Calculated properties

The (100) surface of Ga2AsSb [P21] (3.8 Å film) was studied in HSE06+BSE, where its binding energy of the lowest direct exciton equals 0.384 eV and its energy of the lowest bright exciton equals 0.906 eV. Rh$_{4}$RuV$_{3}$ [No. 38] was studied in HSE06 (remark: doubtful: a missing or small moment may come from starting with too little spin, or none), where its density of states within about 0.4 eV of the Fermi level equals 0.674 states/eV per atom.